Relaxed structures from a DFT study of these cases:
- perovskite BaTiO3 with 2 K for Ba and 2 Ta for Ti in 8 formula units; one quasi-random cell, stress-free
- perovskite KTaO3; stress-free

They can include metastable forms, forms that only their symmetry keeps from distorting, and reference structures, such as a clean host or a free molecule. Many lattices were held, and may come from another functional. Learned potentials proposed many of the starting structures, and made any amorphous part.

A crystal, started in the perovskite structure (6 Ba, 2 K, 24 O, 2 Ta and 6 Ti atoms), loosely relaxed in PBEsol with the lattice free:
40
Lattice="8.0444 0.0066 0.0103 0.0066 7.9624 0.0113 0.0103 0.0113 7.98" pbc="T T T"
O 2.035 2.031 0.017
O 6.057 2.034 0.022
O 2.042 5.946 0.045
O 6.064 5.949 0.05
K 3.994 7.902 0.041
K 8.017 7.905 0.046
Ba 3.997 4.022 0.05
Ba 8.019 4.025 0.055
Ti 1.937 5.947 1.887
Ti 5.959 5.95 1.893
Ti 1.906 1.897 1.96
Ti 5.928 1.9 1.965
O 0.084 2.02 2.026
O 4.107 2.023 2.032
O 2.05 4.035 2.023
O 6.073 4.038 2.028
O 0.075 5.981 2.031
O 4.097 5.985 2.036
O 2.038 0.046 2.053
O 6.06 0.05 2.058
Ba 4.007 4.026 3.934
Ba 8.029 4.029 3.94
Ba 4.006 7.904 3.94
Ba 8.028 7.907 3.945
O 2.045 2.01 4.026
O 6.067 2.013 4.032
O 2.052 5.99 4.076
O 6.074 5.994 4.081
O 2.042 0.016 5.984
O 6.065 0.019 5.989
O 0.024 2.008 5.992
Ta 2.011 1.96 6.01
O 4.046 2.011 5.997
Ta 6.033 1.963 6.015
O 2.049 3.978 6.017
O 6.071 3.982 6.022
O 0.09 5.954 6.003
Ti 1.906 5.982 5.953
O 4.112 5.958 6.008
Ti 5.929 5.985 5.958

A crystal, started in the perovskite structure (Ba3KTaTi3O12), relaxed in PBEsol with the lattice free:
{"group": "Cm", "cell": {"a": 11.274, "b": 11.281, "c": 4.02, "beta": 90.17}, "sites": [["Ba", "2a", 0.4926, 0, 0.998], ["Ba", "4b", 0.2479, 0.243, 0.9982], ["K", "2a", 0.0029, 0, 0.9998], ["O", "2a", 0.2494, 0.5, 0.988], ["O", "2a", 0.2534, 0, 0.9755], ["O", "4b", 0.0019, 0.2511, 0.9722], ["O", "4b", 0.1275, 0.3754, 0.4851], ["O", "4b", 0.1299, 0.1258, 0.4853], ["O", "4b", 0.3742, 0.374, 0.486], ["O", "4b", 0.3799, 0.1283, 0.4839], ["Ta", "2a", 0.2532, 0.5, 0.4943], ["Ti", "2a", 0.2352, 0, 0.5098], ["Ti", "4b", 0.4952, 0.249, 0.5201]]}

A crystal, started in the perovskite structure (Ba3KTaTi3O12), relaxed in r2SCAN+rVV10 with the lattice free:
{"group": "Cm", "cell": {"a": 11.303, "b": 11.311, "c": 4.027, "beta": 90.18}, "sites": [["Ba", "2a", 0.4929, 0, 0.9972], ["Ba", "4b", 0.2481, 0.2434, 0.9976], ["K", "2a", 0.0025, 0, 0.999], ["O", "2a", 0.25, 0.5, 0.9884], ["O", "2a", 0.2527, 0, 0.9749], ["O", "4b", 0.0018, 0.2504, 0.9715], ["O", "4b", 0.1281, 0.3756, 0.4862], ["O", "4b", 0.1293, 0.1252, 0.4852], ["O", "4b", 0.3745, 0.3746, 0.4868], ["O", "4b", 0.3802, 0.1291, 0.4844], ["Ta", "2a", 0.2534, 0.5, 0.4943], ["Ti", "2a", 0.2343, 0, 0.5095], ["Ti", "4b", 0.495, 0.2496, 0.5202]]}

A crystal, started in the perovskite structure (Ba3KTaTi3O12), relaxed in LDA with the lattice free:
{"group": "Cm", "cell": {"a": 11.162, "b": 11.184, "c": 3.976, "beta": 90.1}, "sites": [["Ba", "2a", 0.4924, 0, 0.997], ["Ba", "4b", 0.2484, 0.2428, 0.9971], ["K", "2a", 0.0036, 0, 0.9987], ["O", "2a", 0.2493, 0.5, 0.9884], ["O", "2a", 0.2526, 0, 0.9795], ["O", "4b", 0.0017, 0.2511, 0.9759], ["O", "4b", 0.1269, 0.3751, 0.4856], ["O", "4b", 0.129, 0.1262, 0.4859], ["O", "4b", 0.3746, 0.3737, 0.4857], ["O", "4b", 0.3787, 0.1276, 0.4853], ["Ta", "2a", 0.2537, 0.5, 0.4929], ["Ti", "2a", 0.2367, 0, 0.5059], ["Ti", "4b", 0.4964, 0.2495, 0.517]]}
